Within optB88-vdW//r2SCAN+rVV10, the reaction MoO2Br2 → MoO2Br* + Br* on amorphous Ta2O5 surface with an OH density of 4.7 nm⁻² (cell footprint 1.27 nm²) (remark: r2SCAN+rVV10 missed its lab check on barriers; a higher saddle may lie on the way; one patch of a glass that a learned potential made; other bonds change too; the saddle may be that of another motion; the slab has a lower form) is found to have a ΔETS (vs. separated reactants) of -1.42 eV.
The reaction O-H* + Ru(PhEt)(Et-chd) → O-Ru(PhEt)(Et-chd·H)* (Ru(PhEt)(Et-chd) = (1-ethyl-1,4-cyclohexadiene)(ethylbenzene)ruthenium) at a full inhibitor layer of (dimethylamino)trimethylsilane (bound by SiMe3(NMe2) + H* → SiC3H9* + C2H7N; 2.8 per nm²), less one molecule per cell, on amorphous SiO2 surface with an OH density of 4.1 nm⁻² (cell footprint 1.45 nm²) was studied in HSE06-D3(BJ)//r2SCAN+rVV10 (remark: not checked against measurements; an unconfirmed saddle; one patch of a glass that a learned potential made; the slab has a lower form), where its ΔETS (vs. separated reactants) equals 0.22 eV, its reaction barrier from the adsorbed state equals 1.16 eV and its inhibitor-induced shift in transition-state energy (inhibited minus uninhibited surface, each at its best site) equals 1.03 eV.
Within rev-vdW-DF2//r2SCAN+rVV10, the reaction Ru(acac)2(CO)2 → Ru(acac)2(CO)* + CO* (Ru(acac)2(CO)2 = bis(acetylacetonato)dicarbonylruthenium) on bare Ru(0001) (1.57 nm² cell) (remark: r2SCAN+rVV10 missed its lab check on barriers) is found to have a ΔETS (vs. separated reactants) of -3.00 eV.
Within rev-vdW-DF2//r2SCAN+rVV10, the reaction O-H* + Hf(OiPr)4 → O-Hf(OiPr)3* + iPrOH (Hf(OiPr)4 = tetraisopropoxohafnium) on wurtzite CoO(0001) with 5.7 bridging OH per nm² (a model of cobalt's native oxide) (1.40 nm² cell) (remark: r2SCAN+rVV10 missed its lab check on barriers; this method nearly closes the oxide's gap) is found to have a ΔETS (vs. separated reactants) of -1.97 eV.
The reaction MoCp2H2 → C10H11Mo* + H* (by C-H scission; MoCp2H2 = bis(cyclopentadienyl)dihydridomolybdenum) at a full inhibitor layer of butanethiol (bound by BuSH → C4H9S* + ½ H2; 5.9 per nm²), less one molecule per cell, on bare (110) face of molybdenum (cell footprint 1.54 nm²) was studied in r2SCAN+rVV10 (remark: not checked against measurements; the inhibitors move aside, over an unknown barrier; the top may be a constrained point on the way into the layer), where its ΔETS (vs. separated reactants) equals 0.61 eV and its inhibitor-induced shift in transition-state energy (inhibited minus uninhibited surface, each at its best site) equals 3.70 eV.
The reaction O-H* + Hf(NMe2)4 → O-Hf(NMe2)3* + HNMe2 (Hf(NMe2)4 = tetrakis(dimethylamido)hafnium) at a full inhibitor layer of (dimethylamino)trimethylsilane (bound by SiMe3(NMe2) + H* → SiC3H9* + C2H7N; 2.5 per nm²) on amorphous HfO2 surface with an OH density of 6.7 nm⁻² (cell footprint 1.19 nm²) was studied in r2SCAN+rVV10 (remark: not checked against measurements; one patch of a glass that a learned potential made; the top may be a constrained point on the way into the layer), where its ΔETS (vs. separated reactants) equals 0.73 eV, its reaction barrier from the adsorbed state equals 1.67 eV and its inhibitor-induced shift in transition-state energy (inhibited minus uninhibited surface, each at its best site) equals 2.79 eV.
Within r2SCAN+rVV10, the reaction HfCp(NMe2)3 → Hf(C5H5)(NMe2)2* + NMe2* (opening one of the surface's Si-N bonds; HfCp(NMe2)3 = (cyclopentadienyl)tris(dimethylamido)hafnium) on Si3N4 (amorphous, 4.3 F and 4.3 NH per nm² of surface) (cell footprint 1.16 nm²) (remark: this method missed its lab check on barriers; a higher saddle may lie on the way; crowded by its periodic images; its edge-sharing tetrahedra may be unusually reactive; one patch of a glass that a learned potential made; the saddle covers only part of the step; the slab has a lower form) is found to have a ΔETS (vs. separated reactants) of -0.77 eV.
The reaction Si-H + H2 → Si-H + H2 of one molecule with one Si-H bond in hydrogenated amorphous silicon carbide (SiC:H) with 42% H (modelled as Si40C44H60) (at one 1.5 Å bond picked as typical, with the attacked Si bonded to 1 H and 3 C, and the leaving H to 1 Si) was studied in r2SCAN on r2SCAN+rVV10 geometries (remark: barely checked against measurements; the glass is a bond-switching model; other bonds change too; probably about 0.2 eV too low, to judge by coupled cluster on molecules), where its TS energy (relative to the isolated molecule and bare glass) equals 2.66 eV and its activation barrier ΔE‡ referenced to the molecule's most stable precursor state at the bond equals 2.12 eV.
The reaction Hf(NMe2)4 → C8H23HfN4* + H* (by C-H scission; Hf(NMe2)4 = tetrakis(dimethylamido)hafnium) at a full inhibitor layer of butylamine (bound by BuNH2 → C4H10N* + ½ H2; 6.1 per nm²), less one molecule per cell, on bare (110) face of tungsten (cell footprint 1.48 nm²) was studied in optB88-vdW//r2SCAN+rVV10 (remark: not checked against measurements; from a constrained structure, not a true saddle), where its ΔETS (vs. separated reactants) equals 4.62 eV, its reaction barrier from the adsorbed state equals 5.44 eV and its inhibitor-induced shift in transition-state energy (inhibited minus uninhibited surface, each at its best site) equals 7.54 eV.
The reaction O-H* + Ti(NMe2)4 → O-Ti(NMe2)3* + HNMe2 (Ti(NMe2)4 = tetrakis(dimethylamido)titanium) at a full inhibitor layer of (dimethylamino)trimethylsilane (bound by SiMe3(NMe2) + H* → SiC3H9* + C2H7N; 3.4 per nm²), less one molecule per cell, on amorphous TiO2 surface with an OH density of 4.1 nm⁻² (cell footprint 1.46 nm²) was studied in r2SCAN+rVV10 (remark: not checked against measurements; one patch of a glass that a learned potential made), where its ΔETS (vs. separated reactants) equals -0.93 eV, its energy of the adsorbed products relative to the separated reactants equals -1.73 eV and its ΔEr for non-interacting reactants going to non-interacting products equals -1.43 eV.
Within rev-vdW-DF2//r2SCAN+rVV10, the reaction [C12H28NSi]* + HfCl4 → Cl* + [C12H28NSi]HfCl3* at a full inhibitor layer of (dimethylamino)dimethyl(octyl)silane (bound by SiMe2(nOct)(NMe2) → SiC12H28N* + ½ H2; 1.3 per nm²) on bare (111) face of copper (cell footprint 1.48 nm²) (remark: not checked against measurements) is found to have a ΔETS (vs. separated reactants) of 0.78 eV, a reaction barrier from the adsorbed state of 1.16 eV and an energy of the adsorbed products relative to the separated reactants of 0.50 eV.
The reaction Si-O + CH3OH → Si-OCH3 + H-O of one molecule with one Si-O bond in carbon-doped oxide (SiCOH) with two CH3 for every three Si (amorphous Si27C18O45H54 model) (one site chosen for a low-lying TS, d(Si–O) = 1.63 Å, ∠Si–O–Si = 134°, 4 O on the attacked Si, 2 Si on the leaving O) was studied in PBE0-D3(BJ) on r2SCAN+rVV10 geometries (remark: barely checked against measurements; the glass is a bond-switching model; probably about 0.2 eV too low, to judge by coupled cluster on molecules), where its TS energy (relative to the isolated molecule and bare glass) equals 0.93 eV and its activation barrier ΔE‡ referenced to the molecule's most stable precursor state at the bond equals 1.42 eV.